According to PBEsol, triclinic Y$_6$Si$_2$SbTe$_3$ (P$\bar{1}$) has a density of electronic states g(E) within roughly 0.4 eV on either side of the Fermi level of 0.250 states/eV per atom.
At the PBEsol level, CaCrF5 (C2/c) shows an E$_{form}$ of -3.20 eV/atom.
According to HISS, the orthorhombic Pb$_3$CdSeTe$_3$ (0 1 0) surface (Amm2) (22.0 Å thick) (remark: doubtful: the cell's symmetry or starting geometry may have kept it from a lower structure) has a calculated smallest direct gap of 1.205 eV.
At the r²SCAN+SOC level, neutral Sb on the In site in orthorhombic InGa$_2$AlSb$_4$ (Amm2) (pure-element reservoirs, 32-atom supercell) (remark: doubtful: it includes the strain energy of another functional's geometry) shows an energy of formation of 1.96 eV.
At the HSE06 level, monoclinic Ca$_6$Sc$_2$N$_2$BiSb$_3$ (C2) shows a calculated E$_{gap}$ of 0.41 eV.
At the r²SCAN+rVV10 level, a vanadium-for-La substitution in tetragonal La$_2$BiO$_2$ (I4/mmm) (1 out of 10) shows a density of electronic states g(E) within roughly 0.4 eV on either side of the Fermi level of 0.187 states/eV per atom, a spin polarisation of the electronic states near the Fermi level of 13.19 %, a total spin magnetic moment of the cell of 2.025 μB and a maximum site-projected spin moment of 1.596 μB.
According to PET-OMat-S (machine-learned potential), tetragonal HfZrSi$_2$Se$_8$ (I$\bar{4}$) has an E$_{form}$ of -0.66 eV/atom.
According to optPBE-vdW, neutral In on the Ga site (site 2 of 3) in monoclinic In$_4$Ga$_3$AlSb$_8$ (Pm) (pure-element reservoirs, 32-atom supercell) (remark: doubtful: it includes the strain energy of another functional's geometry) has an energy of formation of 0.31 eV.
According to MACE-MPA-0 (machine-learned potential), tetragonal Y$_5$PtAu$_4$ (P4/mmm) has a lowest Γ-point phonon frequency excluding acoustic modes (imaginary reported as negative) of 29.86 cm^-1.
According to rMS-RPBEl, a (0001)-oriented film of Mg$_4$PdAu$_2$ (about 15 Å thick, orientation given in the ordered crystal's axes, with aluminum in place of the outermost magnesium) has a density of electronic states g(E) within roughly 0.2 eV on either side of the Fermi level of 0.302 states/eV per atom.
According to HSE12s+SOC, a (100) film of BaPdInSn2 (about 10 Å thick (on the ordered crystal's own axes)) has a calculated E$_{gap}$ of 0.00 eV.
According to HSE06, a Na-for-Sn substitution in rocksalt tin(II) telluride (Fm$\bar{3}$m) (1 out of 16) has a calculated highest occupied to lowest unoccupied eigenvalue gap of 0.000 eV.
At the r2SCAN level, the (100) surface of BeHgZnS3 (Imm2) (7.4 Å film) shows a calculated E$_{gap}$ of 1.65 eV.
According to r2SCAN, a Lu-for-Sr substitution in orthorhombic SrCu$_2$O$_3$ (Cmmm) (1 out of 6) has an a-axis length of 3.943 angstrom, a b of 11.41 angstrom, a unit-cell parameter c of 3.430 angstrom, an average nearest-neighbor distance at the 8-coordinate dopant site of 2.402 angstrom and a lattice volume change on a per-atom basis of -2.499 %.
At the PET-OMat-S (machine-learned potential) level, As substituting for Si in stannite Cu2ZnSiTe4 (I-42m) (1 in 4) shows an energy of substitution of 0.63 eV.
According to PBEsol, hexagonal Hf$_2$AlB$_6$ (P6/mmm) has a C$_{33}$ of 386.6 GPa, a C$_{44}$ of 189.6 GPa, a ν$_{VRH}$ of 0.182, a longitudinal sound velocity v$_l$ (polycrystalline) of 7.493 km s⁻¹, a polycrystalline transverse sound velocity of 4.670 km s⁻¹ and a Debye temperature (elastic) of 728.1 K.
According to TM, a Sb-for-Se substitution (next to 6 Ge) in monoclinic Sn$_2$Ge$_5$Se$_2$Te$_5$ (Cm) (1 out of 6) (remark: doubtful: it includes the strain energy of another functional's geometry) has an energy of substitution of 0.84 eV.
At the HSE06 level, Cs2SnZn2Te4 (C2/m) shows a calculated smallest direct gap of 1.472 eV.
According to HLE16, a neutral native Nb interstitial in orthorhombic indium niobate (InNbO$_4$) (Pnc2) (supercell size: 24 atoms) has a total spin magnetic moment of the cell of 1 μB and a maximum site-projected spin moment of 0.577 μB.
According to r2SCAN, a Cd-for-Ga substitution in cubic Rh$_7$Ga (Fm$\bar{3}$m) (1 out of 4) has a density of electronic states g(E) within roughly 0.4 eV on either side of the Fermi level of 1.002 states/eV per atom.
At the GAM level, trigonal Ti$_2$W$_5$C$_3$N$_4$ (P3m1) shows a density of electronic states g(E) within roughly 0.4 eV on either side of the Fermi level of 0.377 states/eV per atom.
According to HISS, the tetragonal Ta$_5$Mn$_4$Fe (1 1 0) surface (P4/mmm) (8.6 Å thick) has a density of electronic states g(E) within roughly 0.2 eV on either side of the Fermi level of 0.306 states/eV per atom, a spin polarisation of the electronic states near the Fermi level of -12.01 % and a maximum site-projected spin moment of 3.576 μB.
At the PBEsol level, a Cu-for-Rh substitution in tetragonal RhCoNiAl$_3$ (P4mm) (1 out of 4) shows an energy of substitution of 1.69 eV.
At the MGGAC level, a neutral Fe-site vacancy (site 2 of 2) in rhombohedral LaFe$_2$Si (R3m) (supercell size: 32 atoms) (remark: doubtful) shows a total spin magnetic moment of the cell of 30.16 μB.